Simulation summary

Within r²SCAN on r²SCAN+rVV10 geometries, a Cl atom (in Cl5W; bonded to W; Cl-W 2.34 Å) of reacted WCl6 (split into Cl5W (on Hf and O) and Cl (on Hf)) on amorphous HfO2 surface at a coverage of 6.7 OH per nm² (θ = 0.84 nm⁻²) (remark: one small patch, and a learned potential made the glass; other products may be lower) is found to have a ground-state QTAIM charge of Cl of -0.51 e.